We ran r2SCAN+U on Ni<sub>2</sub>ZrO<sub>4</sub> (nickel zirconium oxide) (P4/mmm, no. 123) and found that its density is 6.02 g/cm³ and its energy above competing phases is 321 meV/atom.

When perovskite InCrO<sub>3</sub> is calculated with r2SCAN, the shear modulus is 99 GPa and the Young's modulus is 256 GPa.

We ran r2SCAN+DMFT at 600 K, paramagnetic on NaMg<sub>5</sub>Ni<sub>2</sub>O<sub>8</sub> (sodium magnesium nickel oxide) (Immm, no. 71) (double counting: following, bands: r2scan, kelvin: 600) and found that its paramagnet's largest lasting local moment along one axis by DMFT is 1.89 μB and its largest instantaneous local moment along one axis by DMFT is 1.92 μB.

We ran r2SCAN+DMFT at 600 K with a fixed double counting, paramagnetic on Y<sub>6</sub>Fe<sub>3</sub>Ni intermetallic (Amm2, no. 38) (double counting: fixed, bands: r2scan, kelvin: 600) and found that its paramagnet's gap by DMFT is 0.0 eV.

We ran r2SCAN on YPtSn intermetallic (Pnma, no. 62) and found that its shear modulus is 46 GPa and its Young's modulus is 123 GPa.

When MnO (rock-salt, Fm-3m) is measured, the ordered moment is 4.7 μB (for Mn). When manganese(II) oxide (P6<sub>3</sub>/mmc, no. 194) is calculated with r2SCAN+U, the largest atomic moment is 4.23 μB, the magnetisation is 0.00 T and the lead of parallel spins over the best other order is -99 meV per magnetic atom.

We ran r2SCAN+U on BaMnF<sub>6</sub> (barium manganese fluoride) (R-3m, no. 166) (remark: the magnetic order is undecided) and found that its largest atomic moment is 2.50 μB, its magnetisation is 0.32 T and its lead of parallel spins over the best other order is 0.0 meV per magnetic atom.

When Pd<sub>5</sub>As<sub>3</sub> (palladium arsenide) (Pm, no. 6) is calculated with r2SCAN+rVV10, the density is 9.95 g/cm³, the energy above competing phases is 58 meV/atom, the cohesive energy is 4.25 eV/atom and the states at Fermi level is 0.33 per eV per atom.

When Ru<sub>2</sub>Pd<sub>3</sub>Sb<sub>5</sub> (ruthenium palladium antimonide) (Pmn2<sub>1</sub>, no. 31) is calculated with r2SCAN+rVV10, the volume is 19.4 Å³/atom.

When MoTcO<sub>5</sub> (molybdenum technetium oxide) (P-62m, no. 189) is calculated with r2SCAN+U, the formation energy is -1.62 eV/atom.

We ran r2SCAN+rVV10 on Ca<sub>8</sub>CoBi<sub>3</sub>N<sub>3</sub> (calcium cobalt bismuth nitride) (P4/mmm, no. 123) (remark: the magnetic order is undecided) and found that its magnetic moment is 0.00 μB/atom.

When HfTiMn<sub>3</sub>SiH<sub>3</sub> (R3m, no. 160) is calculated with PBEsol, the volume is 9.6 Å³/atom.

We ran r2SCAN+rVV10 on CoRuWTe<sub>6</sub> (cobalt ruthenium tungsten telluride) (Pnma, no. 62) and found that its volume is 23.1 Å³/atom.

When Ru<sub>3</sub>Ge<sub>2</sub> (ruthenium germanide) (R-3m, no. 166) is calculated with r2SCAN, the volume is 14.1 Å³/atom.

When AgAu<sub>2</sub>NpSe<sub>6</sub> (silver gold neptunium selenide) (C2/m, no. 12) is calculated with r2SCAN+rVV10, the largest atomic moment is 3.05 μB, the magnetisation is 0.14 T, the size of the spin polarisation at Fermi level is 84 % and the lead of parallel spins over the best other order is 7 meV per magnetic atom.

When Ca<sub>7</sub>Ru<sub>2</sub>O<sub>12</sub> (calcium ruthenium oxide) (R32, no. 155) is calculated with HSE06, the largest atomic moment is 1.55 μB, the magnetisation is 0.00 T and the lead of parallel spins over the best other order is -12 meV per magnetic atom.